Simulation summary

formula & functional & remark & result \\
\hline
AgMg (110)–Zr-terminated 211 MAX-structured Zr2SnC (0001) interface & r2SCAN+rVV10 & - & work of separation 2.75 J/m²; work of adhesion (at most twice the metal's surface energy) 2.18 J/m²; contact angle 0 degrees; spacing 2.56 Å \\
Sn (110)/Pt2Te3 (0001) junction, lattice match 2 & r2SCAN+rVV10 & - & work of separation 0.510 J/m²; shortest distance across 3.10 Å; contact potential -0.176 eV \\
SiC (110) (F-43m)/InAs (110) junction, lattice match 2 & r2SCAN+rVV10 & - & work of separation 1.70 J/m²; shortest distance across 2.03 Å; interface dipole 0.430 eV \\
Mg (10-10)/Ti3B4 (001) junction & r2SCAN+rVV10 & - & work of separation 1.81 J/m²; shortest distance across 2.70 Å; contact potential -0.188 eV \\
Ta5N6 (0001)/Ru (0001) junction & r2SCAN+rVV10 & - & work of separation 3.08 J/m²; shortest distance across 2.74 Å; contact potential -1.24 eV \\
BaZrO3 (100)/YSF (10-10) junction & r2SCAN+rVV10 & - & work of separation 0.676 J/m²; shortest distance across 2.11 Å; interface dipole -0.862 eV \\
AlN (10-10)/CaSe (100) junction & r2SCAN+rVV10 & - & work of separation 0.838 J/m²; shortest distance across 2.43 Å; interface dipole 0.801 eV \\
Im-3m Li(110) on Pnnm Ti2Se(100) & r2SCAN+rVV10 & - & work of separation 1.64 J/m²; shortest distance across 2.54 Å; contact potential -0.531 eV \\
I41/amd Sn(100) on I41/amd YSi2(001), fit 3 & r2SCAN+rVV10 & - & work of separation 1.14 J/m²; shortest distance across 2.72 Å; contact potential -0.329 eV \\
SrZn2P2 (0001)/Ba2ZnN2 (101) junction & r2SCAN+rVV10 & - & work of separation 0.956 J/m²; shortest distance across 2.04 Å; interface dipole 3.47 eV \\
Ba3SnO (100)/TiN (100) junction, lattice match 2 & r2SCAN+rVV10 & - & work of separation 0.946 J/m²; shortest distance across 2.90 Å; contact potential -0.174 eV \\
Fm-3m ZrO2(111) on Cmcm InI(001) & r2SCAN+rVV10 & - & work of separation 0.433 J/m²; shortest distance across 2.32 Å; interface dipole -0.243 eV \\
P63/mmc Nb2GaC(0001) on P63/mmc Hf(0001) & r2SCAN+rVV10 & - & work of separation 4.65 J/m²; shortest distance across 3.08 Å; contact potential 0.115 eV \\
δ-NbN (100)/trigonal Si3N4 (10-10) junction & r2SCAN+rVV10 & this method failed a lab check: work of separation & work of separation 2.27 J/m² \\
monoclinic BiVO4 (010)/CaMoO4 (001) junction & r2SCAN+rVV10 & - & work of separation 1.32 J/m²; shortest distance across 2.44 Å; interface dipole 0.358 eV \\
bilayer NiSe & r2SCAN+rVV10 & this method failed a lab check: work of separation & work of separation 0.477 J/m² \\
cubic La (111)/Au (111) junction & r2SCAN+rVV10 & - & work of separation 2.97 J/m²; shortest distance across 2.93 Å; contact potential -1.90 eV \\
Ta4N5 (001)/TiN (100) junction & r2SCAN+rVV10 & - & work of separation 3.54 J/m²; shortest distance across 2.13 Å; contact potential -0.0774 eV \\
RbErS2 (10-14)/SrF2 (110) junction, lattice match 2 & r2SCAN+rVV10 & - & work of separation 0.818 J/m²; shortest distance across 2.26 Å; interface dipole 1.34 eV \\
P213 CoSi(110) on Im-3m Cs(110), fit 2 & r2SCAN+rVV10 & - & work of separation 1.19 J/m²; shortest distance across 3.40 Å; contact potential 2.91 eV \\
Ta2N (11-2-1)/WC (10-10) junction & r2SCAN+rVV10 & - & work of separation 5.69 J/m²; shortest distance across 2.04 Å; contact potential -1.18 eV \\
PrN (100)/LiCl (100) junction & r2SCAN+rVV10 & - & work of separation 0.817 J/m²; shortest distance across 2.57 Å; interface dipole -1.29 eV \\
Yb3Si5 (10-10)/hexagonal CdS (10-10) junction & r2SCAN+rVV10 & this method failed a lab check: work of separation & work of separation 1.32 J/m² \\
cubic C (100)/ferroelectric orthorhombic ZrO2 (110) junction, lattice match 3 & r2SCAN+rVV10 & - & work of separation 2.32 J/m²; shortest distance across 1.39 Å; interface dipole 2.61 eV \\